Calculated properties

RhRuSrB2 (I-4m2, no. 119)
functional: DFT-r2SCAN
quadrupole coupling size (Ru): 143 MHz
highest NQR line (Ru): 42.8 MHz
field gradient Vzz (Rh): 11.4 ×10²¹ V/m²
field gradient's asymmetry (Rh): 0.00
field gradient Vzz (B): 1.60 ×10²¹ V/m²
field gradient's asymmetry (B): 0.23

Pt2EuLaGe4 (Amm2, no. 38)
functional: DFT-r2SCAN
quadrupole coupling size (Eu): 93.2 MHz
highest NQR line (Eu): 27.3 MHz

Zr6C3O2N (C2/m)
functional: DFT-r2SCAN
quadrupole coupling size (N): 0.407 MHz
highest NQR line (N): 0.337 MHz

CoRe2O8·4H2O (P-1)
functional: r2SCAN+U+rVV10
quadrupole coupling size (Re): 193 MHz
highest NQR line (Re): 51.2 MHz

MgRuSn (Fdd2)
functional: DFT-r2SCAN
quadrupole coupling size (Ru): 53.0 MHz
highest NQR line (Ru): 14.3 MHz
field gradient Vzz (Sn): -8.33 ×10²¹ V/m²
field gradient's asymmetry (Sn): 0.31

La6CoNiSn2 (I4/mmm)
functional: DFT-r2SCAN
quadrupole coupling size (Ni): 44.0 MHz
highest NQR line (Ni): 22.0 MHz
field gradient Vzz (Sn): 1.23 ×10²¹ V/m²
field gradient's asymmetry (Sn): 0.00

Ba2BiS3 (Immm)
functional: r2SCAN+rVV10
quadrupole coupling size (Bi): 641 MHz
highest NQR line (Bi): 107 MHz

Ba2Mg3Ag (R-3m)
functional: DFT-r2SCAN
quadrupole coupling size (Mg): 2.30 MHz
highest NQR line (Mg): 0.649 MHz
field gradient Vzz (Ag): -5.05 ×10²¹ V/m²
field gradient's asymmetry (Ag): 0.00

SnPdV6 (Pm-3, no. 200)
functional: DFT-r2SCAN
quadrupole coupling size (Pd): 34.7 MHz
highest NQR line (Pd): 10.4 MHz
field gradient Vzz (Sn): 1.49 ×10²¹ V/m²
field gradient's asymmetry (Sn): 0.00

KSrCrF6 (P-31c)
functional: r2SCAN+U
quadrupole coupling size (Sr): 63.9 MHz
highest NQR line (Sr): 10.7 MHz
field gradient Vzz (Cr): 0.49 ×10²¹ V/m²
field gradient's asymmetry (Cr): 0.00
quadrupole coupling size (Cr): 1.79 MHz
highest NQR line (Cr): 0.897 MHz

Bi4CaBaO8 (R3m, no. 160)
functional: DFT-r2SCAN
quadrupole coupling size (Ca): 2.10 MHz
highest NQR line (Ca): 0.451 MHz

Sr2Ga7Al (P-4m2)
functional: DFT-r2SCAN
quadrupole coupling size (Al): 7.26 MHz
highest NQR line (Al): 2.18 MHz

AlPt5Cr2 (Pbam, no. 55)
functional: DFT-r2SCAN
quadrupole coupling size (Al): 4.89 MHz
highest NQR line (Al): 1.46 MHz

Cu2TiHfSi4 (P4mm, no. 99)
functional: DFT-r2SCAN
quadrupole coupling size (Ti): 8.16 MHz
highest NQR line (Ti): 1.75 MHz
field gradient Vzz (Cu): -1.09 ×10²¹ V/m²
field gradient's asymmetry (Cu): 0.48
quadrupole coupling size (Cu): 5.82 MHz
highest NQR line (Cu): 3.02 MHz

Au3PdBa2Ge4 (P-4m2, no. 115)
functional: DFT-r2SCAN
quadrupole coupling size (Pd): 67.4 MHz
highest NQR line (Pd): 20.2 MHz

ZnAu4Sc2La (R-3m, no. 166)
functional: DFT-r2SCAN
quadrupole coupling size (Sc): 26.3 MHz
highest NQR line (Sc): 5.64 MHz
field gradient Vzz (Zn): -1.39 ×10²¹ V/m²
field gradient's asymmetry (Zn): 0.00
quadrupole coupling size (Zn): 4.10 MHz
highest NQR line (Zn): 1.23 MHz